Simulation summary

triclinic Na6Ni3Sn7O20 (space group P-1) by r2SCAN+U => D_calc 5.25 g/cm3, decomposition energy ΔE_d (compound minus competing phases) 27 meV per atom